Zr8Mo4CN3 (space group P-3m1, No. 164) was studied in WC (remark: doubtful: it includes the strain energy of another functional's geometry), where its formation energy from the elements equals -0.7 eV/atom.